CrReFeAl (space group Pmmm) | optB88-vdW (remark: doubtful: it includes the strain energy of another functional's geometry) | enthalpy of mixing ΔH_mix from the Pmmm end members Cr2FeAl and Re2FeAl: -5.819 meV/atom